Simulation summary

r²SCAN+rVV10 gives a film of Fd-3m HfW2 (100) on Fm-3m ThN (100) a work of separation of 3.39 J/m², a shortest distance across of 2.12 Å and a contact potential of 1.81 eV.
r²SCAN+rVV10 gives a film of Fm-3m Pt (111) on P4/nmm Ta2Se (001), fit 2 a work of separation of 1.38 J/m², a shortest distance across of 2.51 Å and a contact potential of 2.02 eV.
r²SCAN+rVV10 predicts that Pm-3m NbRh3(100) on Pm-3m TmAu(100) has a work of separation of 4.20 J/m², a shortest distance across of 2.42 Å and a contact potential of 0.980 eV.
r²SCAN+rVV10 gives Fm-3m ZrC(100) on Fm-3m Au(100) a work of separation of 2.30 J/m², a shortest distance across of 2.17 Å and a contact potential of -1.09 eV.
r²SCAN+rVV10 gives P42/nmc HgI2(001) on Pnma Ca2Sn(100) a work of separation of 1.32 J/m², a shortest distance across of 3.04 Å and an interface dipole of 2.05 eV.
r²SCAN+rVV10 predicts that a film of R-3m RbTbS2 (10-14) on F-43m CdS (110) has a work of separation of 0.687 J/m², a shortest distance across of 2.60 Å and an interface dipole of -1.52 eV.
r²SCAN+rVV10 predicts that Fm-3m TiN(100) on P4/nmm LaSF(001) (remark: this method failed a lab check: work of separation) has a work of separation of 0.689 J/m².
r²SCAN+rVV10 predicts that I4/mmm WSi2(101) on Pna21 ZnGeN2(100) (remark: this method failed a lab check: work of separation) has a work of separation of 2.30 J/m².
r²SCAN+rVV10 gives a film of Fm-3m NiSi2 (111) on Cm AlGa3N4 (010) [wurtzite (11-20)] (remark: this method failed a lab check: work of separation) a work of separation of 1.84 J/m².
r²SCAN+rVV10 gives a film of Pm-3m TmTl (110) on Pna2_1 MgGeN2 (010) (remark: this method failed a lab check: work of separation) a work of separation of 2.04 J/m².
r²SCAN+rVV10 gives a film of R-3m KBiS2 (10-14) on F-43m CdS (110) a work of separation of 0.524 J/m², a shortest distance across of 2.66 Å and an interface dipole of -1.76 eV.
r²SCAN+rVV10 gives a film of P6_3/mcm Zr5Al3C (0001) on P6_3/mmc Mg (0001) a work of separation of 2.24 J/m², a shortest distance across of 2.86 Å and a contact potential of 0.351 eV.
r²SCAN+rVV10 predicts that a film of Pca2_1 HfO2 (210) on R-3 MgTiO3 (01-12), fit 2 has a work of separation of 2.06 J/m², a shortest distance across of 1.89 Å and an interface dipole of 0.431 eV.
r²SCAN+rVV10 predicts that a film of Fm-3m ZrO2 (111) on Fm-3m CaSe (100) has a work of separation of 0.646 J/m², a shortest distance across of 2.38 Å and an interface dipole of 0.201 eV.
r²SCAN+rVV10 predicts that a film of P6_3/mmc MoS2 (0001) on R-3c AlF3 (0001) has a work of separation of 0.173 J/m², a shortest distance across of 3.01 Å and an interface dipole of 0.0270 eV.
r²SCAN+rVV10 predicts that P42/mnm MgSb2O6(001) on Fd-3m Ge(100), fit 2 has a work of separation of 2.66 J/m², a shortest distance across of 1.76 Å and an interface dipole of 1.07 eV.
r²SCAN+rVV10 gives a film of P4/mmm NbRu (101) on I4_1/amd HfSiO4 (110) (remark: this method failed a lab check: work of separation) a work of separation of 1.67 J/m².
r²SCAN+rVV10 predicts that a film of Fm-3m Ag (100) on Fm-3m SnTe (100) (remark: this method failed a lab check: work of separation) has a work of separation of 1.09 J/m².
r²SCAN+rVV10 predicts that Cmcm ScSi(010) on Pm-3m Cu3Au(110) has a work of separation of 3.02 J/m², a shortest distance across of 2.31 Å and a contact potential of -1.81 eV.
r²SCAN+rVV10 predicts that a film of Fd-3m C (100) on Pm-3m BaSnO3 (100) has a work of separation of 3.35 J/m² and a shortest distance across of 1.42 Å.
r²SCAN+rVV10 predicts that a film of I4/mcm W5Si3 (100) on Fddd TiSi2 (111) has a work of separation of 3.00 J/m², a shortest distance across of 2.36 Å and a contact potential of -0.0882 eV.
r²SCAN+rVV10 predicts that a film of P6_3/mmc Tl (10-10) on Fm-3m LiF (100) (remark: this method failed a lab check: work of separation) has a work of separation of 0.265 J/m².
r²SCAN+rVV10 gives a film of R3m RbIO3 (11-20) on P-3m1 MgBr2 (0001) a work of separation of 0.172 J/m², a shortest distance across of 3.07 Å and an interface dipole of 0.166 eV.
r²SCAN+rVV10 gives a film of P6_3/mmc WSe2 (0001) on P-3m1 MgAl2C2 (0001) a work of separation of 0.623 J/m², a shortest distance across of 2.73 Å and an interface dipole of 0.124 eV.